Simulation summary

Q: What does r²SCAN give for a Ga atom (neighbours O at 1.87, 1.93, 1.98, 1.99 and 2.07 Å; nearest metal Ga at 2.90 Å) in a-InGaZnO$_4$ (cooling rate 3 K/ps) (pristine, quenched model 4) (remark: not checked against measurements; a learned potential made the glass)?
A: The initial-state Ga 1s core-level shift (CLS) from the mean Ga binding energy in the defect-free film is 0.41 eV.